V<sub>2</sub>Mn (I4/mmm), biaxially strained by -1.5% in the (110) plane, cell otherwise fixed; PET-OMat-S (machine-learned potential); strain energy per atom: 8.661 meV atom⁻¹; mean in-plane normal stress in the tension-positive convention: -7.749 GPa
RhAsSe (P2<sub>1</sub>3), biaxial ε<sub>∥</sub> = +0.75%, (111) plane; PET-OMAD-S (machine-learned potential); strain energy per atom: 1.458 meV atom⁻¹; mean in-plane normal stress in the tension-positive convention: 1.742 GPa
ordered GeS<sub>0.2</sub>Se<sub>0.6</sub>Te<sub>0.2</sub> (R3m), biaxial ε<sub>∥</sub> = -0.5%, (0001) plane; PBEsol (remark: doubtful: it relaxed to a cell whose proportions differ from the given one's by over 8%); strain energy per atom: 0.387 meV atom⁻¹; mean in-plane normal stress in the tension-positive convention: -0.563 GPa
antimonselite (antimony(III) selenide), biaxially strained by -3% in the (100) plane, cell otherwise fixed; rVV10; strain energy per atom: 15.18 meV atom⁻¹; mean in-plane normal stress in the tension-positive convention: -3.050 GPa